Q: What does N12 give for Al3As2P [Imm2] (remark: without LO-TO splitting)?
A: The highest Γ-point phonon frequency is 429 cm^-1.

Q: What does HISS+SOC give for LaW2Si2C [P4/mmm]?
A: The DOS within ~0.4 eV of E_F is 0.264 states/eV per atom.

Task: estimate the PBEsol+D3 result for KRb2P [Fm-3m].
Answer: atomic volume 32.3 Å³/atom

Q: What does vdW-DF3-opt2 give for CdZn3Se3Te [R3m]?
A: The atomic volume is 25.7 Å³/atom.